DFT results

| Formula | Symmetry | Case | Functional | Remark | Result |
|---|---|---|---|---|---|
| amorphous oxide with a metal composition of In:Ga:Zn = 1:3:6 | - | Zn atom (bonded to 5 O; to 4 O without the defect; 2.28 Å from the defect) at an O vacancy (charge +2; the missing O was bonded to 1 In and 3 Zn; nearest metals Zn at 2.2 Å, Zn at 2.2 Å, Zn at 2.3 Å, In at 2.4 Å and Zn at 3.0 Å) | HSE06 on r2SCAN geometries | such values missed their lab check; a learned potential made the glass; includes a lasting rearrangement of the glass | zinc-67 quadrupolar coupling C_Q 13.3 MHz |
| hydroxylated monoclinic HfO2(-111), with 2.3 terminal OH and 2.3 bridging OH per nm² | - | loss peak (mostly the O-H stretch of OH bonded to Hf) in the infrared difference spectrum (after less before, reacting groups only, field normal to the surface, 20 cm-1 line width) of the step O-H* + Si(nPr)Cl3 → O-Si(nPr)Cl2* + HCl, 1.3 nm² cell | r2SCAN+rVV10 | not checked against measurements; the product may have lower forms | IR intensity loss per cell (equivalent single line of the same peak height) 13 km/mol |
| AlCl3* → AlCl2* + Cl* step on a NiAl(110) slab with Al/Ni termination and 3.0 Me-amd per nm² already adsorbed | - | 1.64 nm² cell, Me-amd: N,N'-dimethylacetamidinate | rev-vdW-DF2 | this method missed its lab check on clean surfaces' barriers; the clean surface's cell may differ in width | transition-state energy relative to that on the clean surface, both referenced to the gas phase 0.60 eV |
| surface formed by adsorbing 10.6 S per nm² on clean NiSi(010) (Miller indices in the Pnma cell whose shortest axis is b) | - | reaction H2S(g) → S(surface) + H2(g), 1.13 nm² surface cell | rev-vdW-DF2//r2SCAN+rVV10 | not checked against measurements; a rebuilt layer, which a real surface needn't reach; the starting surface has a lower form | mean energy of reaction for building up this coverage from zero -1.17 eV |
| tetragonal (P42/nmc) HfO2 with Sc on 9.38% of the cation sites and P on 9.38% of the cation sites | - | stress-free, one quasi-random Hf26Sc3P3O64 cell | HSE06 on r2SCAN+rVV10 geometries | not checked against measurements; the tetragonal cell is distorted, and is tetragonal only on average | computed band gap (counting any defect levels) 6.1 eV |
| hexagonal lanthanum(III) oxide | No. 164 | Ge$_{La}$-Vac$_{La}$ complex, charge -1, spin 1/2, about C1 symmetry, nucleus: O with 4 La at 2.37 to 2.48 Å, 2.78 Å from the atom with the most spin | HSE06 hybrid DFT | this charge is never the stable one | ¹⁷O A-tensor eigenvalue of smallest magnitude 1.17 MHz; ¹⁷O HFC principal value A$_{ii}$ (second largest in magnitude) 1.25 MHz; largest-magnitude principal value of the ¹⁷O hyperfine tensor -27.0 MHz; core-polarisation term of the isotropic ¹⁷O HFCC 8.00 MHz |
| the gas-phase reaction Mg(SiH3)2 → Mg(SiH3) + SiH3 | - | - | a collision-limit estimate on ωB97M-V//PBE0-D3(BJ) | not checked against measurements | upper bound on log10(k∞/s⁻¹) at 400 °C -1.8 |
| amorphous In-Zn oxide (In:Zn = 1:1) | - | O atom (neighbours Zn at 1.86 Å (which has 3 O), In at 2.06 Å (5 O), In at 2.22 Å (6 O); 3.01 Å from the defect) at an O vacancy with one H 2.7 Å away (charge 0; as H on metal; the missing O was bonded to 2 In and 1 Zn; the metals nearest to the vacant site are In at 1.7 Å, Zn at 2.1 Å, In at 2.2 Å, In at 3.1 Å and Zn at 3.7 Å) | r2SCAN meta-GGA | a learned potential made the glass; this form is never the stable one in HSE06 | s-projected atomic spin population (PAW sphere) 0.002 electrons; p component of the local spin magnetization in the PAW sphere 0.030 electrons |